crystal & space group & case & experiment & method & remark & theoretical Eg [eV] \\
\hline
trigonal HfZrPtSe6 & P3m1, #156 & -1% equibiaxial strain in (0001) & - & sX-LDA & doubtful: the gap is so narrow that the bands may be crossed or inverted & 0.09 \\
tetragonal Sr2CrO2Cl2 & I4/mmm, #139 & cell parameters taken from Sr2CoO2Cl2 & - & HSE06 & - & 3.48 \\
tetragonal RbMgSb & P4/nmm, #129 & at p = 0.5 GPa & - & TASK & - & 2.56 \\
rhombohedral Ag3NbSeTe3 & R3m, #160 & - & - & HSE06 & - & 1.63 \\
orthorhombic GeSn3Te3Se & Amm2, #38 & - & - & MS-PBEl & - & 0.00 \\
orthorhombic PbS2 & Pbcn, #60 & - & - & PBEsol & - & 0.40 \\
Mg2VO4 & C2/m & - & - & HSE06 & - & 3.19 \\
orthorhombic Cu2SiS3 & Cmc21, #36 & +2.25% equibiaxial strain in (010) & unstrained Cu2SiS3 (phase not stated): band gap = 2.56 eV & HISS & - & 2.76 \\
trigonal Ti2V4CN5 & P3m1, #156 & cell parameters taken from Ti2W4CN5 & - & HSE06 & - & 0.00 \\
rhombohedral Mg2Hg2Se3Te & R3m, #160 & cell parameters taken from Cd2Hg2Se3Te & - & HSE06 & - & 0.77 \\
trigonal YScAlN3 & P3m1, #156 & +0.8% axial strain in the [1-100] direction & - & LDA & - & 0.25 \\
tetragonal CaTi2Cu3 & P4/mmm, #123 & cell parameters taken from CaTi2Ir3 & - & HSE06 & - & 0.00 \\